{"formula": "fluorinated (-111) facet of m-ZrO2 carrying 18.0 F per square nanometre", "case": "reaction Zr(Me2amd)* + F* + H(Me2amd)(g) → Zr(Me2amd)2* + HF(g) (Me2amd = N,N'-dimethylacetamidinate) at a top Zr atom (originally bonded to already come out onto the surface, 6.4 Å from its site, and has 6 F), rebuilt surface, 1.33 nm² simulation cell", "xc": "r2SCAN+rVV10", "remark": "not checked against measurements; includes a rearrangement of the surface; the surface has many rebuilt forms, and lower ones may exist; the surface is metastable, as it has a lower form", "reaction energy of the ligand's uptake [eV]": -0.18}
{"formula": "bare rutile-phase SnO2(110) slab", "case": "reaction Sn(OCH3)3* + CH3OH(g) → Sn(OCH3)4* + H* (on O) at a top Sn atom (originally bonded to 5 O), surface area of 1.29 nm² per cell", "xc": "HSE06-D3(BJ)//r2SCAN+rVV10", "remark": "not checked against measurements; a state may be metastable; sensitive to the slab's thickness", "reaction energy of the ligand's uptake [eV]": -0.99}
{"formula": "fluorinated (111) surface of cubic bixbyite In2O3, 3.4 F atoms/nm²", "case": "reaction In* + F* + Al(CH3)3(g) → In(CH3)* + AlF(CH3)2(g) at a top In atom (originally bonded to 3 O and 3 F), surface area of 1.78 nm² per cell", "xc": "r2SCAN+rVV10", "remark": "not checked against measurements; a state may be metastable", "reaction energy of the ligand's uptake [eV]": -0.08}
{"formula": "fluorinated alpha-Al2O3(0001), 15.3 F/nm²", "case": "reaction Al(OCH3)* + F* + CH3OH(g) → Al(OCH3)2* + HF(g) at a top Al atom (originally bonded to 3 O and 3 F), surface area of 1.37 nm² per cell", "xc": "r2SCAN+rVV10", "remark": "not checked against measurements; a state may be metastable", "reaction energy of the ligand's uptake [eV]": 0.30}